Computed values

compound; case; functional; remark; adatom binding energy Eb, free-atom reference (positive = bound) [eV]
isolated Bi adatom on the bare InP(110) surface; adsorbed without reacting with the surface; DFT-PBEsol; the same calculation in r2SCAN+rVV10 missed its lab check; 2.14